- Zr–O bond cleavage in Zr(OH)3-OZr(OH)3 (a cluster model of ZrO2) by HF2⁻ in aqueous solution, with 4 extra explicit water molecules and 1 M etchant, route where the new group first attaches to the metal: LC-ωPBE-D3(BJ)/SMD//B3LYP-D4 (remark: this method missed its lab check; the metal has fewer neighbors than in many solids, so may react far more easily than its film; the metal may hold too few waters; ωB97M-V's barriers on metals are below measured ones; forms with a further bridge, which can be much lower, were left out) Gibbs free energy of activation ΔG‡ at 25 °C for the greatest climb from the reactants or any previously reached minimum 58.4 kJ/mol, log10(k_Eyring/s⁻¹) per bond at 25 °C with 1 mol/L etchant 2.6
- neutral hydrolysis of the B–O bond of the borosilicate glass model cluster B(OH)2–OSi(OH)3 in water, associative pathway in pure water, 4 extra explicit H2O: ωB97M-V/SMD//B3LYP-D4 (remark: this method missed its lab check) Gibbs free energy of activation ΔG‡ at 25 °C for the greatest climb from the reactants or any previously reached minimum 55.9 kJ/mol, base-10 logarithm of the per-bond Eyring rate (s⁻¹) in neat water at 25 °C 3.0
- the aqueous cleavage of the Ga-P bond of Ga(OH)2(H2O)-PH2 (a cluster model of GaP) by H3PO4, no further explicit waters, etchant at 1 mol/L, a path on which the metal first binds the new group: PBE0-D3(BJ)/SMD//B3LYP-D4 (remark: this method missed its lab check; the metal has fewer neighbors than in many solids, so may react far more easily than its film; the metal may hold too few waters; ωB97M-V's barriers on metals are below measured ones) Gibbs free energy of activation ΔG‡ at 25 °C for the greatest climb from the reactants or any previously reached minimum 49.0 kJ/mol, log10(k_Eyring/s⁻¹) per bond at 25 °C with 1 mol/L etchant 4.2
- the aqueous cleavage of the Al-O bond of Al(OH)2(H2O)-OSi(OH)3 (a cluster model of a silicate of Al) by HBr, 3 further explicit waters, etchant at 1 mol/L, its parts already together, a path on which the metal first binds the new group: ωB97M-V/SMD//B3LYP-D4 (remark: this method missed its lab check; the metal has fewer neighbors than in many solids, so may react far more easily than its film; the metal may hold too few waters; ωB97M-V's barriers on metals are below measured ones; forms with a further bridge, which can be much lower, were left out) Gibbs free energy of activation ΔG‡ at 25 °C for the greatest climb from the reactants or any previously reached minimum 67.4 kJ/mol, log10 of the per-bond transition state theory rate in s⁻¹ at 25 °C with 1 M preformed etchant complex 1.0
- Zr–O bond cleavage in Zr(OH)3-OZr(OH)3 (a cluster model of ZrO2) by OH⁻ in aqueous solution, hydrolysis reaction, 6 additional explicit waters, etchant concentration 1 mol/L: ωB97M-V/SMD//B3LYP-D4 (remark: this method missed its lab check; the metal has fewer neighbors than in many solids, so may react far more easily than its film; the metal may hold too few waters; ωB97M-V's barriers on metals are below measured ones; forms with a further bridge, which can be much lower, were left out) Gibbs free energy of activation ΔG‡ at 25 °C for the greatest climb from the reactants or any previously reached minimum 47.9 kJ/mol, log10(k_Eyring/s⁻¹) per bond at 25 °C with 1 mol/L etchant 4.4
- breaking of the Ta-O bond in a cluster model of Ta2O5, TaO(OH)2-OTaO(OH)2, on reaction with F⁻ in the aqueous phase, with 4 extra explicit water molecules and 1 M etchant, route where the new group first attaches to the metal: ωB97M-V/SMD//B3LYP-D4 (remark: this method missed its lab check; the metal has fewer neighbors than in many solids, so may react far more easily than its film; the metal may hold too few waters; ωB97M-V's barriers on metals are below measured ones; forms with a further bridge, which can be much lower, were left out) Gibbs free energy of activation ΔG‡ at 25 °C for the greatest climb from the reactants or any previously reached minimum 58.7 kJ/mol, log10(k_Eyring/s⁻¹) per bond at 25 °C with 1 mol/L etchant 2.5
- Si-O bond breaking by H2F3⁻ in the water-solvated Si(CH3)(OH)2-OSi(OH)3 cluster model of a low-permittivity organosilicate, extra explicit waters: 3, etchant: 1 M, mechanism: associative: PBE0-D3(BJ)/SMD//B3LYP-D4 (remark: this method missed its lab check) Gibbs free energy of activation ΔG‡ at 25 °C for the greatest climb from the reactants or any previously reached minimum 66.5 kJ/mol, log10(k_Eyring/s⁻¹) per bond at 25 °C with 1 mol/L etchant 1.1
- aqueous-phase rupture of the Si–O linkage by the HF2⁻ ion in tin silicate modeled as the cluster SiF3-OSn(OH)3, plus 3 explicit H2O, etchant conc. 1 M, proceeding associatively on a path other than the lowest found: r²SCAN-D4/SMD//B3LYP-D4 (remark: this method missed its lab check; the metal has fewer neighbors than in many solids, so may react far more easily than its film; the metal may hold too few waters; forms with a further bridge, which can be much lower, were left out) Gibbs free energy of activation ΔG‡ at 25 °C for the greatest climb from the reactants or any previously reached minimum 44.4 kJ/mol
- the aqueous cleavage of the Si-Si bond of SiH(SiH3)2-SiH3 (a cluster model of silicon) by HF2⁻, 6 further explicit waters, etchant at 1 mol/L, associative path: LC-ωPBE-D3(BJ)/SMD//B3LYP-D4 (remark: this method missed its lab check; rough, as its top isn't a saddle) Gibbs free energy of activation ΔG‡ at 25 °C for the greatest climb from the reactants or any previously reached minimum 144.3 kJ/mol, log10(k_Eyring/s⁻¹) per bond at 25 °C with 1 mol/L etchant -12.5
- neutral aqueous hydrolysis of Si(OH)2F–OSi(OH)3 (a cluster mimicking SiO2) at the Si–O bond, 1 further explicit water, in pure water, an alternative to the lowest path found, associative path: r²SCAN-D4/SMD//B3LYP-D4 (remark: this method missed its lab check) Gibbs free energy of activation ΔG‡ at 25 °C for the greatest climb from the reactants or any previously reached minimum 72.5 kJ/mol
- reaction Si(OSiH3)3-OH + HO2⁻ (aq, Si-O cleavage, anion O-O bond kept, SiO2 cluster model), plus 3 explicit H2O, etchant conc. 1 M, proceeding associatively on a path other than the lowest found: LC-ωPBE-D3(BJ)/SMD//B3LYP-D4 (remark: this method missed its lab check) Gibbs free energy of activation ΔG‡ at 25 °C for the greatest climb from the reactants or any previously reached minimum 76.8 kJ/mol
- aqueous-phase reaction of HF2⁻ with SiH2(SiH3)-SiH3 (Si cluster model) that breaks the Si-Si bond, extra explicit waters: 4, etchant: 1 M, mechanism: associative: ωB97M-V/C-PCM//B3LYP-D4 (remark: this method missed its lab check) Gibbs free energy of activation ΔG‡ at 25 °C for the greatest climb from the reactants or any previously reached minimum 108.8 kJ/mol, log10(k_Eyring/s⁻¹) per bond at 25 °C with 1 mol/L etchant -6.3